formula	space group	method	shear modulus [GPa]	Young's modulus [GPa]
AlFe8NbHf2	R3m	DFT-r2SCAN	91	228
V3HfO9	C2	r2SCAN+U	39	100
κ-Re4Zr9O3	-	DFT-r2SCAN	81	212
CuAl2-type Cr2B	-	DFT-r2SCAN	204.7	504